DFT results

| crystal | symmetry | theory | remark | result | experiment |
|---|---|---|---|---|---|
| LaO4Pd | No. 2 | hybrid DFT (HSE06) | doubtful: the run may have ended in a false, metastable or unconverged electronic or spin state; without LO-TO splitting | highest phonon wavenumber at q = 0 (without LO–TO splitting) 1120 cm⁻¹ | - |
| strontium molybdate(IV) | No. 12 | BEEF-vdW | - | formation enthalpy -2.45 eV per atom | SrMoO3 (Pm-3m): formation enthalpy -295.6 kcal/mol (298 K) |